free-standing HfO2 slab (parent phase: tetragonal P42/nmc, orientation: (112), cation layers: 8), HCl adsorbed on both surfaces at 1 per 36 Å² each, indexed to lattice parameters 3.6, 3.6 and 5.2 Å by PBEsol on r2SCAN+rVV10 geometries (remark: not checked against measurements; the bare film is only metastable; it may have no barrier to the lower form; only metastable) → adsorption energy per HCl relative to the bare film (negative if favorable) -2.647 eV
free-standing Hf0.5Zr0.5O2 slab (parent phase: tetragonal P42/nmc, orientation: (100), cation layers: 8), indexed with a = 3.6 Å, b = 3.6 Å, c = 5.2 Å, Hf and Zr on alternating planes, each surface with 1 NH in place of O per 37 Å² by LDA on r2SCAN+rVV10 geometries (remark: not checked against measurements; the bare film is only metastable; it may have no barrier to the lower form; only metastable) → substitution energy relative to the clean slab, per O replaced by NH, with NH3 as reactant and H2O as by-product (negative if exothermic) 0.686 eV
free-standing ZrO2 slab (parent phase: tetragonal P42/nmc, orientation: (110), cation layers: 6), indices referred to a 3.6 × 3.6 × 5.2 Å cell, 2 O adsorbed as peroxide per 26 Å² surface cell on each side by r2SCAN+rVV10 (remark: not checked against measurements; the bare film is only metastable; it may have no barrier to the lower form; only metastable) → adsorption energy per O atom as peroxide, relative to the bare film and O2 (negative if favorable) -0.158 eV, ΔIP vs. bare film (bulk VBM reference, mean of both surfaces) 0.34 eV